Calculated properties

## diamond cubic silicon, Al–vacancy pair, charge -2, spin 1/2, about C2h symmetry, nucleus: Si with 3 Si at 2.35 to 2.41 Å and 1 Al at 2.70 Å, 3.62 Å from the atom with the most spin, mean of 2 alike
DD-PBE0 on HSE06 geometries results
Voronoi spin population of the atom: 0.000 electrons